Q: What does r2SCAN+rVV10 give for tetragonal Ba5Bi2O2 (space group #123)?
A: The average Bader charge of Ba is 1.33 e, the average Bader charge of Bi is -1.84 e and the average Bader charge of O is -1.48 e.

Q: What does r2SCAN give for cubic Ba2PtAu (space group #225)?
A: The average Bader charge of Ba is 1.24 e, the average Bader charge of Pt is -1.44 e and the average Bader charge of Au is -1.04 e.

Q: What does r2SCAN give for Nb3Mo2Rh (space group Cmmm)?
A: The g(EF) is 0.54 per eV per atom.

Task: estimate the r2SCAN result for hexagonal MgNi6Ge6 (space group #191).
Answer: incompressibility 150 GPa

Task: estimate the r2SCAN result for Hf2FePt (space group P4/mmm).
Answer: magnetization M 0.27 μB per atom

Q: What does r2SCAN+rVV10 give for triclinic C6H2Cl3NO2 (space group #2)?
A: The energy above hull (E_hull) is 405 meV/atom, the cohesive energy Ec is 4.78 eV/atom and the density is 1.94 g/cc.

Q: What does r2SCAN give for monoclinic SrPbHgO2Cl2 (space group #8)?
A: The ∂Eg/∂p is 28.8 meV/GPa, the calculated band gap volume deformation potential is -1.22 eV, the calculated V(∂Eg^dir/∂V) is -1.13 eV and the K is 42.3 GPa.

Task: estimate the r2SCAN result for monoclinic AgZr2TeO8 (space group #12).
Answer: average spin moment per Ag atom including induced moments 0.82 μ_B

Task: estimate the r2SCAN+rVV10 result for rhombohedral Sc2CF2 (space group #166).
Answer: volume per atom 13.0 A^3/atom

Task: estimate the r2SCAN result for tetragonal Ca2Ag2Zn (space group #127).
Answer: plasma frequency ωp 5.32 eV, Fermi velocity vF (rms) 7.11 ×10⁵ m/s, ρ0λ product 13.9 ×10⁻¹⁶ Ω m², minimum plasma energy ħω_p 5.27 eV, plasma frequency along the direction where it is highest 5.34 eV and ρλ product along the best axis 13.9 ×10⁻¹⁶ Ω m²

Task: estimate the r2SCAN result for monoclinic Er2FeSi2 (space group #12).
Answer: G-modulus 72.5 GPa, modulus of elasticity in tension 175 GPa, ν 0.21, density 7.93 g/cc, K 99.3 GPa and universal anisotropy index A^U 0.12

Task: estimate the r2SCAN result for tetragonal Hf2Ni2InSb (space group #122).
Answer: volume per atom 18.7 A^3/atom

Q: What does r2SCAN give for tetragonal Ir2VAl (space group #123)?
A: The Vzz at the V nucleus is 0.70 ×10²¹ V/m², the EFG asymmetry parameter η at the V site is 0.35, the abs(CQ) for V is 0.881 MHz, the highest zero-field quadrupole resonance frequency of the V nuclei is 0.186 MHz, the Vzz at the Al nucleus is -0.49 ×10²¹ V/m² and the EFG asymmetry parameter η at the Al site is 0.02.

Q: What does r2SCAN + spin-orbit coupling give for Sr4Se3S (space group P4/mmm)?
A: The spin-orbit split-off energy is 0.35 eV, the spin-orbit-induced spin splitting in the valence band is 0.00 meV, the spin-splitting parameter α of the valence band is 0.00 eV Å, the spin-orbit-induced spin splitting in the conduction band is 0.00 meV and the conduction-band spin-splitting constant α is 0.00 eV Å.

Q: What does r2SCAN give for triclinic Ni2Cu3Zn2 (space group #2)?
A: The g(EF) is 0.46 per eV per atom.

Q: What does r2SCAN give for tetragonal Y5PtGa2 (space group #140)?
A: The bare conduction-electron plasma energy Ep is 1.92 eV, the minimum principal-axis bare plasma energy ħω_p,min is 1.56 eV, the lowest-energy plasmon is 13.36 eV, the localized surface plasmon resonance quality factor −ε1/ε2 at 633 nm is 0.37, the solar absorptance αs (opaque) is 44 % and the daylight transmittance of a 10 nm film is 36 %.